First-principles data

Within r²SCAN, PtAl2 (platinum dialuminide) (Fm-3m) (fluorite phase, under isotropic tensile stress) is found to have an interatomic distance of the most elongated Pt-Al neighbor pair at 0% average linear strain of 2.554 Å, an interatomic distance of the most elongated Pt-Al neighbor pair at 0.8% average linear strain of 2.575 Å, an interatomic distance of the most elongated Pt-Al neighbor pair at 2% average linear strain of 2.605 Å, an interatomic distance of the most elongated Pt-Al neighbor pair at 4% average linear strain of 2.657 Å, an interatomic distance of the most elongated Pt-Al neighbor pair at 6% average linear strain of 2.708 Å and an interatomic distance of the most elongated Pt-Al neighbor pair at 8% average linear strain of 2.759 Å.